DFT results

At the r2SCANh level, Ba₃HfSnS₇ (space group P6₃, hexagonal) shows a ΔHf of -1.90 eV/atom.